Simulation summary

MnWF6 in R-3, -0.8% biaxial strain in the (0001) plane by DFT-PBE → volume 16.3 Å³/atom
CaZnO₂ in P3m1, -4.5% (11-20) biaxial strain, out-of-plane dimension fixed by DFT (LDA) → mean distance to the nearest neighbour 1.955 Å, shortest distance from Zn to its first shell of neighbours 1.884 Å, longest distance from Zn to its first shell of neighbours 1.995 Å
gallium monoselenide, 2D form by DFT-PBE → mean in-plane Young's modulus of the sheet 66.33 N/m
perovskite potassium trifluoronickelate by RPBE → largest spin moment on one atom 1.600 μB; vs measured: ordered moment 2.2 μB (cubic, for Ni, 4.2 K)
Hg₂TeS in R-3m, at the lattice parameters of In₂TeS by DFT-PBE → density of states within about 0.2 eV of the Fermi level 0.585 states/eV per atom, mean Fermi velocity 5.051 10⁵ m/s
GeSi₄C₅ in I-4 by AM05 (remark: doubtful) → mean electron mass 0.30 m_e
Ru₂MnPt₃Ni₂ in Cmmm by LDA (VWN) → net moment 0.29 μB/atom
cuprite-type disilver oxide, uniaxial [110] strain of +0.75% by DFT (r2SCAN) → calculated smallest direct gap 0.283 eV; vs measured: unstrained Ag2O (Pn-3m): band gap 1.2 eV (approximate value)
mercury monobromide in I4/mmm, strained +3.38% in shear between [110] and [001] by HSE06@PBE → calculated band gap 2.69 eV
Li₂BiAsO₆ in P4/m, pressurized to 6 GPa by PET-OMAD-S (machine-learned potential) → volume 10.7 Å³/atom
iron monoboride in Pnma, uniaxial [100] strain of -4.5%, laterally clamped by CHGNet 0.3.0 (machine-learned potential) → energy relative to the unstrained cell 12.91 meV/atom, uniaxial stress, positive in tension -12.36 GPa
Sr3PCl3 in Pm-3m by DFT-PBEsol → static permittivity 10.1